Simulation summary

According to r2SCAN+rVV10 with HSE06 band edges, a RbO(001)/PdSe2(001) junction has a conduction offset (film less substrate) of 2.42 eV.